PBEsol predicts that Co substituting for Ni in CrPt2Ni in I-4m2 (1 in 8) has a density of states within about 0.4 eV of the Fermi level of 1.200 states/eV per atom, a spin polarisation near the Fermi level of -3.89 %, a net spin moment of the cell of 1.642 μB and a largest spin moment on one atom of 2.252 μB.
BLYP gives a neutral Ti vacancy (next to 4 Mo, 4 Ni and 6 Ti) in Ti3MoNi2 in P4/mmm (24-atom cell) a density of states within about 0.4 eV of the Fermi level of 1.118 states/eV per atom.
r²SCAN predicts that La substituting for Y (LaY) (site 1 of 2) in hexagonal YPtAs in #194 (1-in-12 replacement) has a density of states within about 0.4 eV of the Fermi level of 0.253 states/eV per atom.
HISS predicts that Au substituting for Mg (AuMg) (site 2 of 5) in hexagonal Mg₁₅Mn in #187 (1-in-30 replacement) has a density of states within about 0.4 eV of the Fermi level of 0.321 states/eV per atom, a spin polarisation near the Fermi level of -3.32 % and a largest spin moment on one atom of 4.711 μB.